Computed values

sodium silver gold bromide NaAgAu$_2$Br$_6$ in P1; r2SCAN+rVV10; field gradient Vzz (Ag): 4.35 ×10²¹ V/m²
alpha-YSF in P4/nmm, N on S's site, in the growth that favours it most; r2SCAN with HSE06 band edges; formation energy with Fermi level at valence band top (charge +2): 1.05 eV
Cu$_2$CeLaO$_2$S$_2$ in P4mm; r²SCAN; mean Bader basin volume (La): 18.9 Å³; mean Bader basin volume (Ce): 18.4 Å³; mean Bader basin volume (Cu): 12.7 Å³; mean Bader basin volume (O): 12.6 Å³; mean Bader basin volume (S): 22.8 Å³
rubidium cerium chromium oxide RbCeCr$_2$O$_8$ in C2/m; HSE; sizes of the largest moments within atomic spheres (Ce): 0.94 μB
strontium iridium gold nitride Sr$_2$IrAuN in P4/mmm; r²SCAN; daylight through a 10 nm film: 36 %
MoMnTeO$_6$ in P2$_1$2$_1$2, temp. 300 K; r2SCAN+U+rVV10; lattice thermal conductivity (b): 3.1 W/(m K)
AgAuAl2O4 in P-6m2; r2SCAN with spin–orbit coupling (remark: The undoped crystal's own electrons and holes change the coefficient by 10 μV/K or more up to 10¹⁸ per cm³ at 600 K and up to 10¹⁹ at 900 K, and the second set's often at heavier doping and lower temperature too. Those values hang on the gap, and on giving electrons and holes the same relaxation time. r2SCAN usually makes a gap too narrow. HSE06 gives these bands a gap of 1.36 eV); undoped conductivity over relaxation time (a, 300 K): 1.6e-05 ×10¹⁸ per Ω m s; undoped conductivity over relaxation time (c, 300 K): 1.7e-05 ×10¹⁸ per Ω m s
SrCa5O6 in C2/m, Fe on Ca's site, site 4h at 0 0.17 0.5; r2SCAN with HSE06 band edges; classical barrier to nonradiative capture (hole capture at charge 0): 0.64 eV